1. Cl occupying the oxygen site in underdense a-InGaZnO<sub>4</sub> (ρ = 5.24 g cm⁻³), charge +1, as a chloride ion, with Cl bonded to Ga at 2.28 Å, In at 2.84 Å: r²SCAN (remark: a learned potential made the glass) highest harmonic wavenumber of the defect with the host atoms frozen 280 cm^-1, atoms-in-molecules (AIM) charge on that chlorine atom -0.68 e
2. NH adsorbate on the (101) surface of α-cristobalite SiO<sub>2</sub> with a single silanol coverage of 4.9 per nm², coverage 0.61 per nm², reacted: NH2 (with H from the surface, on O): HSE06-D3//r2SCAN+rVV10 (remark: the same calculation in r2SCAN+rVV10 missed its lab check; other products may be lower) reactive adsorption energy E<sub>ads</sub> vs. gas-phase adsorbate (more negative = stronger binding) -2.02 eV